Simulation summary

1. Ca2PdZn4Si3 (space group P-4m2), Ni substituting for Zn (site 3 of 3), 1 in 12: PET-OMat-S (machine-learned potential) substitution energy E$_{sub}$ -0.26 eV
2. monoclinic Ga$_{2}$In$_{2}$N$_{3}$As (space group #8), neutral vacant indium site (VIn) (next to 2 N), supercell size: 32 atoms: r2SCAN+SOC N(E) within ~0.4 eV of E$_{F}$ 0.069 states/eV per atom